Simulation summary

At the TPSS level, aluminum silicide (Al6Si5) (R-3c) (under uniaxial strain of +2% in the [0001] direction, other dimensions fixed) shows a harmonic mean of the directional hole effective masses of 0.361 m_0, an energy relative to the unstrained structure of 3.997 meV atom⁻¹ and a uniaxial tensile stress (negative in compression) of 3.332 GPa.
According to AM05, delafossite ScCuO2 (R-3m) (+4.5% biaxial strain in the (0001) plane) (remark: doubtful) has a harmonic mean of the directional hole effective masses of 1.015 m_0.
At the DFT (PBEsol) level, Ca2LaScCu2Se6 (Pm) (remark: doubtful) shows a harmonic mean of the directional hole effective masses of 0.773 m_0.
At the DFT (r2SCAN) level, MgPb2SSe2 (Cmc21) shows a harmonic mean of the directional hole effective masses of 0.232 m_0.
According to mBJ, copper indium gallium sulfide (Cu2InGaS4) (I-42m) (under 6 GPa pressure) has a harmonic mean of the directional hole effective masses of 0.675 m_0.
At the r²SCAN+D4 level, C8H8N18O8 (P-1) shows a harmonic mean of the directional hole effective masses of 5.009 m_0.
According to r²SCAN+rVV10, C30H12O4 (P-1) (at 6 GPa) has a harmonic mean of the directional hole effective masses of 0.993 m_0.
According to DFT (r2SCAN), sodium niobium tungsten oxide (NaNbWO6) (P-421m) ((001) biaxial strain, ε = +1%) has a harmonic mean of the directional hole effective masses of 4.008 m_0, an energy relative to the unstrained structure of 2.082 meV atom⁻¹ and an average of the two in-plane principal stresses (tension taken as positive) of 2.926 GPa.
At the DFT (r2SCAN) level, In5AlP5As (P3m1) shows a harmonic mean of the directional hole effective masses of 0.230 m_0.
At the DFT-LDA level, aluminum gallium nitride (AlGaN2) (P3m1) shows a harmonic mean of the directional hole effective masses of 0.722 m_0.
According to DFT (r2SCAN), RbK4CuAs2 (R-3m) (remark: doubtful) has a harmonic mean of the directional hole effective masses of 1.135 m_0.
At the DFT (PBEsol) level, calcium magnesium copper phosphide (Ca3Mg2Cu2P4) (P-3m1) (remark: doubtful: the gap is so narrow that the bands may be inverted) shows a harmonic mean of the directional hole effective masses of 0.199 m_0.